Computed values

Calculations on Ga substituting for Cu in Cu2ZnSnSe4 in I-42m (1 in 10) with PBEsol+D3(BJ) (remark: doubtful: it includes the strain energy of another functional's geometry) yield a substitutional energy of 0.21 eV.

With DFT-HSE06, we obtain for Nb substituting for Sc in ScCuGa2 in P4/mmm (1 in 8) a substitutional energy of 0.24 eV.

Calculations on Zn_Mg (10-fold site) in BaMg₉Al₃ in C2/m, no. 12 (1 in every 36 substituted) with DFT-HSE06 yield a substitutional energy of -0.21 eV.

With DFT-PBEsol, we obtain for W substituting for Hf (site 3 of 4) in Hf4TaNb3N8 in Pm (1 in 8) a substitutional energy of 3.05 eV.

Calculations on Pb_Bi in Pd₃AuBi₂Sb₆ in R3̄, no. 148 (1 in every 8 substituted) with rev-vdW-DF2 (remark: doubtful: it includes the strain energy of another functional's geometry) yield a substitutional energy of 0.17 eV.

Calculations on Rh_Si in trinickel silicide in Pm3̄m, no. 221 (1 in every 8 substituted) with DFT-HSE06 (remark: doubtful: it includes the strain energy of another functional's geometry) yield a substitutional energy of 3.34 eV.

With PET-OMat-S (machine-learned potential), we obtain for P_S in CsAcS₂ in R3̄m, no. 166 (1 in every 14 substituted) a substitutional energy of 3.15 eV.

With PET-OMat-S (machine-learned potential), we obtain for Re_Ge in MgAgAs-type TiPtGe (1 in every 8 substituted) a substitutional energy of 4.09 eV.

Calculations on Re substituting for Ru in FeSi-type RuSi in P213 (1 in 16) with SevenNet-l3i5 (machine-learned potential) yield a substitutional energy of 0.64 eV.

With DFT-HSE06, we obtain for P substituting for O (2-fold site) in NaBiHf2O6 in R3 (1 in 18) (remark: doubtful) a substitutional energy of 6.23 eV.

Calculations on Ge_Sn in Ag₂FeSnS₄ in Fmm2, no. 42 (1 in every 4 substituted) with DFT-PBEsol yield a substitutional energy of 0.17 eV.

Calculations on Li_Au (7-fold site) in Au₃Sn₂Sb₂ in C2/m, no. 12 (1 in every 12 substituted) with DFT-r2SCAN yield a substitutional energy of -0.23 eV.

Calculations on Rh_Zn in ilmenite-type zinc metastannate (1 in every 8 substituted) with DFT-PBEsol (remark: doubtful: a missing or small moment may come from starting with too little spin, or none) yield a substitutional energy of 3.07 eV.

With DFT-r2SCAN, we obtain for Bi_Nb (4-fold site) in pentaniobium trisilicide in Fmmm, no. 69 (1 in every 20 substituted) a substitutional energy of 5.93 eV.

Calculations on Cu_Hg in ordered Hg₀.₅Mg₀.₅Se₀.₅Te₀.₅ in R3m, no. 160 (1 in every 7 substituted) with DFT-PBEsol yield a substitutional energy of 0.85 eV.

Calculations on Mn_Fe (next to 4 B, 8 Co, 1 Fe and 2 Ni) in Fe₃Co₄NiB₄ in Cmm2, no. 35 (1 in every 9 substituted) with r2SCAN+rVV10 (remark: doubtful: it includes the strain energy of another functional's geometry) yield a substitutional energy of -0.27 eV.

With PET-OMat-S (machine-learned potential), we obtain for Ta_Ti (next to 8 Ga and 4 Ti) in Ti₃Ga₅ in Pmmm, no. 47 (1 in every 12 substituted) a substitutional energy of 0.67 eV.

Calculations on In_Si in TiPdSi in Pnma, no. 62 (1 in every 8 substituted) with DFT-r2SCAN yield a substitutional energy of 2.14 eV.

Calculations on Ge substituting for In (next to 2 As, 1 P and 1 Sb) in In8PAs6Sb in Fmm2 (1 in 16) with PET-OMAD-S (machine-learned potential) yield a substitutional energy of 0.59 eV.

Calculations on In substituting for Cd in CdZn3Te4 in R3m (1 in 4) with DFT-HSE06 (remark: doubtful: it includes the strain energy of another functional's geometry) yield a substitutional energy of 1.33 eV.

Calculations on Pb_Ag (site 2 of 2) in Ag₂SbAlTe₄ in I4̄, no. 82 (1 in every 10 substituted) with PET-OMat-S (machine-learned potential) yield a substitutional energy of 0.39 eV.

Calculations on Rb substituting for K in KCNSe in P21/c (1 in 8) with PET-OMAD-S (machine-learned potential) yield a substitutional energy of -0.01 eV.

With DFT-PBEsol, we obtain for Bi substituting for S (site 2 of 4) in SrB2S4 in Cc (1 in 24) a substitutional energy of 3.68 eV.

Calculations on Nb_V in strontium orthovanadate in R3̄m, no. 166 (1 in every 4 substituted) with DFT-HSE06 (remark: doubtful: it includes the strain energy of another functional's geometry) yield a substitutional energy of 0.12 eV.

With DFT-PBEsol, we obtain for Li_Ag in alpha-silver gallium oxide (1 in every 7 substituted) a substitutional energy of -2.08 eV.

Calculations on As_Te in lanthanum copper oxytelluride in P4/nmm, no. 129 (1 in every 8 substituted) with DFT-HSE06 (remark: doubtful: it includes the strain energy of another functional's geometry) yield a substitutional energy of 1.03 eV.

With DFT-r2SCAN, we obtain for Ta_Ni in barium nickelate in P6₃mc, no. 186 (1 in every 6 substituted) (remark: doubtful: it includes the strain energy of another functional's geometry) a substitutional energy of -6.37 eV.

With BEEF-vdW, we obtain for As_Sb (site 4 of 4) in Sb₄Te₃ in C2/m, no. 12 (1 in every 24 substituted) a substitutional energy of 0.39 eV.

With DFT-HSE06, we obtain for I_Se in CdZn₅SeTe₅ in P3m1, no. 156 (1 in every 4 substituted) (remark: doubtful: it includes the strain energy of another functional's geometry) a substitutional energy of 1.93 eV.

With DFT-PBEsol, we obtain for Ag substituting for Cu in AuCu in P-3m1 (1 in 18) a substitutional energy of -0.08 eV.

Calculations on Cl_Se (site 1 of 2) in Li₂BaSiSSe₃ in Cm, no. 8 (1 in every 12 substituted) with AM05 (remark: doubtful: it includes the strain energy of another functional's geometry) yield a substitutional energy of 0.73 eV.

With DFT-PBEsol, we obtain for Na_Li (4-fold site) in ordered K₀.₄Li₀.₆I in C2/m, no. 12 (1 in every 9 substituted) a substitutional energy of 0.15 eV.